DFT results

La2Cu2O5 (space group C2/m) / N12 / near-Fermi-level density of states (DOS, window half-width ≈ 0.4 eV): 0.237 states/eV per atom
SrRhNiSb2 (space group P4/nmm), (100) surface, 8.9 Å film / HLE17 / vacuum work function: 4.43 eV